Calculated properties

r2SCAN+rVV10 gives a film of ZnSnSb2 (110) [I-42d] on ZnTe (110) [F-43m] (remark: not checked against measurements) an Ev(film) - Ev(substrate) of 0.72 eV and an Ec(film) - Ec(substrate) of -0.80 eV.
r2SCAN+rVV10 gives Pm-3m NiAl(110) on C2/c NdNbO4(010) (remark: this method failed a lab check: work of separation) an interface separation energy of 0.84 J/m².
r2SCAN+rVV10 with HSE06 band edges predicts that anatase-structured TiO2 (001) covered by Au (001) has a barrier height ΦBn of 0.39 eV. Measurements on Au on TiO2 find a Schottky barrier for electrons of 1 eV (film, approximate, air pressure lowered to 40 mbar, current-voltage).
r2SCAN+rVV10 predicts that a LaRu2 (100) [Fd-3m]/Sb2Se3 (100) [Pnma] stack (remark: this method failed a lab check: work of separation) has an interface separation energy of 2.95 J/m².
r2SCAN+rVV10 gives a Mo2GaC (0001) [P63/mmc]/ZrB12 (111) [Fm-3m] stack an interface separation energy of 6.86 J/m², a minimum atom–atom distance between film and substrate of 2.36 Å and a work function difference (film minus the substrate) of -1.31 eV.
r2SCAN+rVV10 gives HgI2 on In2Se3-tet an interlayer binding energy of 9.15 meV Å⁻², a vdW gap width of 3.612 Å and an interfacial dipole step ΔV of 0.018 eV.
r²SCAN predicts that a TaIr/Cd2SeTe (110) stack has a specific interface energy γi of 1.21 J/m².
r2SCAN+rVV10 predicts that a PdSb2 (100) [Pa-3]/ScNiBi (100) [F-43m] stack has a minimum atom–atom distance between film and substrate of 2.80 Å and an interface dipole barrier of 1.07 eV.
r2SCAN+rVV10 gives a TiSe2 (0001) [P-3m1]/In6WO12 (0001) [R-3] stack a minimum atom–atom distance between film and substrate of 3.01 Å and an interface dipole barrier of -0.42 eV.
r²SCAN predicts that a Zr2Si/Si (110) stack, with interfacial Ir has a specific interface energy γi of 0.16 J/m².
r2SCAN+rVV10 gives a LiBr (110) [Fm-3m]/PbO (100) [Pbcm] stack an interface separation energy of 0.26 J/m², a minimum atom–atom distance between film and substrate of 3.56 Å and an interface dipole barrier of -0.01 eV.
r2SCAN+rVV10 with HSE06 band edges gives a LaMg (100) [Pm-3m]/MgSiN2 (100) [Pna21] stack (remark: this method failed a lab check: a barrier's change between two metals on one substrate) a barrier height ΦBn of 2.67 eV and a barrier height ΦBp of 2.91 eV.